In5B2P5As2 in Imm2 | DFT-HSE06 | calculated electronic band gap: 0.5 eV
CaLaTe4Y2 in Imma, #74, Imma order with 46% unlike pairs | TM | enthalpy of formation: -1.5 eV/atom
LuSc3Ru6Ni2 in R3m | DFT-PBEsol | enthalpy of formation: -0.4 eV/atom
Bi2F2OSr2Ti2 in I4/mmm, #139 | SevenNet-l3i5 (machine-learned potential) | atomic volume: 21 Å³/atom
Pt3Se2 in R32, #155 | HSEsol | wavenumber of the lowest-lying optical phonon at the Brillouin zone centre (negative if imaginary): 103.9 1/cm
B2PbTe4 in I422, #97 | DFT-PBEsol | bulk modulus B_0: 38 GPa
CrMnO8Sb2 in Cmmm, #65, +0.75% shear strain between [010] and [100] | PBEsol+DMFT | largest lasting magnetic moment of any d shell in the paramagnetic regime: 3.881 Bohr magnetons | largest instantaneous d-shell moment m_inst: 3.953 Bohr magnetons
Cr3Fe in Cmcm, -1.6% biaxial strain in the (001) plane | PET-OMat-S (machine-learned potential) | atomic volume: 11 Å³/atom